DFT results

Task: estimate the GGA-PBE result for monoclinic AlCuCo [Pm, No. 6].
Answer: net magnetization 0.20 Bohr magnetons per atom